At the scalar-relativistic Hartree-Fock level, an isolated pair of neutral Kr and Mo atoms (lowest electronic state found, relative to the separate atoms) (remark: not checked against measurements) shows an interaction energy (2.2 Å apart) of 3.032 eV, an interaction energy (2.4 Å apart) of 1.679 eV, an interaction energy (2.6 Å apart) of 0.987 eV, an interaction energy (2.8 Å apart) of 0.614 eV, an interaction energy (3 Å apart) of 0.399 eV and an interaction energy (3.25 Å apart) of 0.240 eV.
At the scalar-relativistic LDA level, a two-atom system of uncharged Xe and Os in free space (lowest electronic state found, relative to the separate atoms) (remark: not checked against measurements; lacks spin-orbit coupling, which matters here) shows an interaction energy (3.25 Å apart) of -0.194 eV.
According to scalar-relativistic MP2, a two-atom system of uncharged Cl and V in free space (lowest electronic state found, relative to the separate atoms) (remark: not checked against measurements) has an interaction energy (1.2 Å apart) of 28.36 eV, an interaction energy (1.3 Å apart) of 17.25 eV and an interaction energy (1.4 Å apart) of 9.932 eV.
At the scalar-relativistic LDA level, an isolated pair of neutral B and Tl atoms (lowest electronic state found, relative to the separate atoms) (remark: not checked against measurements; lacks spin-orbit coupling, which matters here) shows an interaction energy (0.8 Å apart) of 134.9 eV, an interaction energy (0.9 Å apart) of 82.80 eV, an interaction energy (1 Å apart) of 51.87 eV, an interaction energy (1.1 Å apart) of 32.77 eV, an interaction energy (1.2 Å apart) of 20.55 eV and an interaction energy (1.3 Å apart) of 12.53 eV.